First-principles data

When TiGeSi [C2/c] is calculated with MACE-MPA-0 (machine-learned potential), the atomic volume is 15.0 Å³ per atom.
When tetragonal GaN4Sc2Y [P4/mmm] is calculated with MACE-MPA-0 (machine-learned potential) (remark: without LO-TO splitting), the highest-frequency Γ mode without LO–TO splitting is 682 cm⁻¹.
We ran PBE on Ho4Pt5Ni2Si2 [Pbam] and found that its atomic volume is 17.7 Å³ per atom.
We ran LAK on cubic AlCu2Ru [F-43m] and found that its atomic volume is 13.1 Å³ per atom.
We ran r2SCAN on rutile O2W [P42/mnm] and found that its crystallographic density Dx is 10.76 g/cc, its mean nearest-neighbour distance is 1.968 angstrom, its a-axis length is 4.979 angstrom, its cell length c is 2.687 angstrom and its mean distance between the tungsten site and the 6 closest atoms is 2.025 angstrom. Measurements on O2W (MoO2 type, monoclinic, P21/c) find a density of 10.82 g/cm³ (X-ray).
When trigonal N2TaW [P3m1] (+1% [0001] uniaxial strain) is calculated with PBE, the DOS near EF (about ±0.2 eV) is 0.804 states/eV per atom, the average Fermi velocity is 2.591 10⁵ m/s, the total energy per atom referenced to zero strain is 1.278 meV per atom and the σ (uniaxial, tension positive) is 2.952 GPa.
When tetragonal CoCu2Ni [P4mm] is calculated with r2SCAN (remark: doubtful: it includes the strain energy of another functional's geometry), the enthalpy of formation is 0.07 eV/atom.
We ran PBE+D3(BJ) on Cu2OSe [P-4m2] and found that its DOS near EF (about ±0.2 eV) is 0.442 states/eV per atom and its average Fermi velocity is 4.593 10⁵ m/s.